Computed values

Crystal, Space group, experimental value, Method, Result
Co2TlP2, I4/mmm, -, r²SCAN, magnetization M 0.00 μB/atom
Cs2ZnH4, P-3m1, -, r2SCAN+rVV10, formation energy from the elements -0.31 eV atom⁻¹
"Ge:Ga (N_Ga = 10^20.05 cm⁻³, T_growth = 700 °C)", -, -, r2SCAN, log₁₀(p/cm⁻³) 20.05; log10 of the solubility limit in cm⁻³ 20.82
InTe (210) surface, Fm-3m, -, PBE, WF 4.39 eV
CsLuS2, R-3m, -, HSE06, theoretical energy gap 2.98 eV
α-Al2O3 (11-23) surface, -, "Al2O3 (R-3c): mean surface energy = 1 J/m² (from equilibrium with liquid nickel, sessile drop)", r²SCAN, E_surf 2.16 J m⁻²
BiIrTe, P21/c, "BiIrTe (mayingite, Pa-3): density = 12.77 g/cm³ (from X-ray cell)", r2SCAN+rVV10, calculated density 12.05 g/cm^3; ΔE vs. competing phases 18 meV per atom; E_coh 4.49 eV atom⁻¹; total density of states (TDOS) at EF 0.13 per eV per atom
Mg2AlTeI5, Cm, -, r2SCAN+rVV10, magnetization M 0.00 μB/atom